{"formula": "NbTiMoS6", "sg": "P3m1, no. 156", "case": "(0001)-plane biaxial strain: +1%", "xc": "HSE06+D3(BJ)", "D(E) averaged from about 0.2 eV below to about 0.2 eV above E_F [states/eV per atom]": 0.266, "strain energy [meV atom⁻¹]": 3.066, "⟨σ_∥⟩ (tension positive) [GPa]": 2.696}
{"formula": "Sn2Cd2S3Se", "sg": "P4/mmm, no. 123", "xc": "r2SCAN", "D(E) averaged from about 0.2 eV below to about 0.2 eV above E_F [states/eV per atom]": 0.141}
{"formula": "HfZnBi", "sg": "I4/mmm, no. 139", "xc": "vdW-DF", "D(E) averaged from about 0.2 eV below to about 0.2 eV above E_F [states/eV per atom]": 0.454}
{"formula": "ZrNiSi2", "sg": "Pmn2_1, no. 31", "xc": "optB86b-vdW", "D(E) averaged from about 0.2 eV below to about 0.2 eV above E_F [states/eV per atom]": 0.298}
{"formula": "Rh3Zn2In", "sg": "P4/mmm", "xc": "HSE06", "D(E) averaged from about 0.2 eV below to about 0.2 eV above E_F [states/eV per atom]": 0.286, "G_H [GPa]": 86.45, "polycrystalline Young's modulus (Hill) [GPa]": 223.8, "elastic modulus C11 [GPa]": 264.8, "elastic modulus C12 [GPa]": 135.8, "elastic modulus C13 [GPa]": 139.7}
{"formula": "HfTi5Ga2O2", "sg": "Amm2, no. 38", "xc": "optB88-vdW", "D(E) averaged from about 0.2 eV below to about 0.2 eV above E_F [states/eV per atom]": 0.656}
{"formula": "Co7Sn", "sg": "Fm-3m", "case": "+2.4% uniaxial strain along [110]", "xc": "LDA", "D(E) averaged from about 0.2 eV below to about 0.2 eV above E_F [states/eV per atom]": 1.386, "spin polarization around the Fermi energy [%]": -52.65, "maximum site-projected spin moment [μ_B]": 1.549, "magneto-crystalline anisotropy energy per atom (positive values indicate an easy axis) [meV atom⁻¹]": -0.002, "magneto-crystalline anisotropy energy (MAE) per volume (positive values favour an easy axis) [MJ/m³]": -0.036, "orbital magnetic moment μ_L of the most magnetic species [μ_B]": 0.075}
{"formula": "InGeP", "sg": "P6_3mc, no. 186", "xc": "BLYP", "D(E) averaged from about 0.2 eV below to about 0.2 eV above E_F [states/eV per atom]": 0.394}
{"formula": "MgLuNi4", "sg": "F-43m, no. 216", "xc": "LDA", "D(E) averaged from about 0.2 eV below to about 0.2 eV above E_F [states/eV per atom]": 0.805}
{"formula": "GeCPb6", "sg": "Cmm2, no. 35", "xc": "HSE06", "remark": "doubtful", "D(E) averaged from about 0.2 eV below to about 0.2 eV above E_F [states/eV per atom]": 0.266}
{"formula": "ZrNiSi3", "sg": "Cmmm, no. 65", "xc": "HSE06", "D(E) averaged from about 0.2 eV below to about 0.2 eV above E_F [states/eV per atom]": 0.165}
{"formula": "V5AlC2", "sg": "P-6m2", "xc": "WC", "D(E) averaged from about 0.2 eV below to about 0.2 eV above E_F [states/eV per atom]": 0.923}
{"formula": "Hf5In2N3", "sg": "R-3m", "xc": "HSE06", "D(E) averaged from about 0.2 eV below to about 0.2 eV above E_F [states/eV per atom]": 0.279}
{"formula": "La3YBiSb3", "sg": "Amm2, no. 38", "xc": "PBEsol", "D(E) averaged from about 0.2 eV below to about 0.2 eV above E_F [states/eV per atom]": 0.151}
{"formula": "Zr2InN", "sg": "P6_3/mmc, no. 194", "case": "+0.5% uniaxial strain parallel to [0001]", "xc": "LDA", "D(E) averaged from about 0.2 eV below to about 0.2 eV above E_F [states/eV per atom]": 0.408}
{"formula": "VOCl", "case": "sheet, +1.2% biaxial strain in its plane", "xc": "WC", "D(E) averaged from about 0.2 eV below to about 0.2 eV above E_F [states/eV per atom]": 0.859, "spin polarization around the Fermi energy [%]": 100, "maximum site-projected spin moment [μ_B]": 1.522}